Simulation summary

* K₂TlInO₄ in P2/m, Tl-site Ga (GaTl), substituted fraction x = 1/6: DFT (LDA) theoretical widest band gap in the vicinity of the Fermi level 1.322 eV, theoretical energy gap between occupied and unoccupied states 1.322 eV
* ZrSn₃SSe₇ in P1, neutral Se antisite on the Sn site (SeSn) (site 1 of 3), 24-atom simulation cell: HSE06+D3(BJ) theoretical widest band gap in the vicinity of the Fermi level 0.335 eV, theoretical energy gap between occupied and unoccupied states 0.335 eV